| compound | symmetry | case | method | remark | result |
|---|---|---|---|---|---|
| Ba8Bi5Se | I-4 | - | TPSS | - | density of states within about 0.4 eV of the Fermi energy 0.680 states/eV per atom |
| Hf2Zn3Ga | Fmmm | In substituting for Zn (site 2 of 2), 1 in 18 | vdW-DF3-opt1 | doubtful: it includes the strain energy of another functional's geometry | energy of substitution 0.59 eV |
| orthorhombic Ca3Cu2O5 | Immm | (010) surface plane, film 3.8 angstroms in thickness | DFT (PBEsol) | - | surface energy per unit area 1.22 J/m2 |
| Al5P4Sb | R3m | - | DFT (PBEsol) | - | density of states within about 0.4 eV of the Fermi energy 0.063 states/eV per atom |
| In3GaAs4 | Amm2 | Al substituting for Ga, 1 in 4 | DFT-LDA | doubtful: it includes the strain energy of another functional's geometry | energy of substitution -0.36 eV |
| orthorhombic Ba5Au2Ga | Fmmm | - | hybrid DFT (HSE06) | - | density of states within about 0.4 eV of the Fermi energy 0.836 states/eV per atom |
| Ti2TaNb8 | C2/m | (100) surface, 11.6 Å film | hybrid DFT (HSE06) | doubtful: it includes the strain energy of another functional's geometry | surface energy per unit area 2.31 J/m2 |
| wurtzite ZnS | - | C(Zn) defect, 1 out of 24 | DFT-LDA | doubtful: it includes the strain energy of another functional's geometry | energy of substitution 6.19 eV |
| monoclinic Ti8C2N3 | C2/m | v(Ti)^{0} defect (next to 1 C and 3 N), 26-atom supercell, referenced to the pure elements | DFT (r2SCAN) | - | ΔEf 4.08 eV |
| rhombohedral RbTmO2 | R-3m | - | DFT (r2SCAN) | - | total magnetic moment per atom 0.50 μB/atom |
| monoclinic SnSiGe2C | Cm | - | BLYP | doubtful: it includes the strain energy of another functional's geometry | mixing energy relative to SnSi3C and SnGe3C in the Cm structure 43.35 meV atom⁻¹ |
| orthorhombic ordered CoNiGe0.5Si1.5 | Fmm2 | (110) surface plane, film 6.6 angstroms in thickness | DFT (r2SCAN) | - | total magnetic moment per atom 0.17 μB/atom |
| VTa2C2 | Immm | - | DFT (r2SCAN) | - | density of states within about 0.4 eV of the Fermi energy 0.430 states/eV per atom |
| orthorhombic InGa2P2Sb | Imm2 | - | HSEsol | - | theoretical energy band gap 0.75 eV |
| hexagonal TaCrAlC | P63mc | - | DFT (r2SCAN) | - | formation energy -0.29 eV per atom |
| tetragonal Fe4Rh5Cu | P4/mmm | - | DFT (r2SCAN) | - | total magnetic moment per atom 1.84 μB/atom |